{"compound": "hafnium(IV) oxide (HfO2)", "space_group": "Pca21, #29", "system": "La–Si defect pair (La_Hf–Si_Hf), charge 0, spin 1/2, about C1 symmetry, nucleus: O with 3 Hf at 2.06 to 2.12 Å, 2.56 Å from the atom with the most spin", "method": "DD-PBE0 on HSE06 geometries", "remark": "a lower, rearranged state exists; the electron may be partly the host's own", "isotropic ¹⁷O hyperfine coupling a [MHz]": -8.08, "axial ¹⁷O hyperfine coupling b (A∥ = a + 2b) [MHz]": -8.51, "quadrupole coupling eQVzz/h of ¹⁷O [MHz]": 1.62, "net spin on the atom (in its Voronoi cell) [electrons]": 0.048}